First-principles data

- Mg6ZnGa (Amm2): DFT (r2SCAN) electronic density of states near the Fermi level (within about 0.4 eV) 0.350 states/eV per atom